Computed values

| compound | method | specific interface energy γi [J/m²] |
|---|---|---|
| ScSi contact on ZnSe(001) | r2SCAN meta-GGA | -0.484 |
| Tl on Ge(110) | r2SCAN meta-GGA | 0.724 |
| ScGe contact on Si(100) | r2SCAN meta-GGA | -0.120 |
| ZrSi2 contact on BeTe(001) | r2SCAN meta-GGA | 0.250 |
| YSi contact on SiGe(110) | r2SCAN meta-GGA | 0.707 |
| Cd contact on CdSe(0001) | r2SCAN meta-GGA | 0.325 |
| CoSi2 contact on ZnSe(001) | r2SCAN meta-GGA | 1.56 |
| Al contact on AlP(001) | r2SCAN meta-GGA | 1.08 |
| PtSi contact on InGaAs2(001) | r2SCAN meta-GGA | 0.798 |
| TiGe2 contact on InP(110) | r2SCAN meta-GGA | 0.733 |
| SrGe on Si(111) | r2SCAN meta-GGA | 0.301 |
| GdSi on Si(001) | r2SCAN meta-GGA | 0.805 |